ZnGaAlS4 in I-4, -2.4% biaxial strain in the (001) plane by r2SCAN (remark: doubtful) → effective mass of electrons 0.31 m₀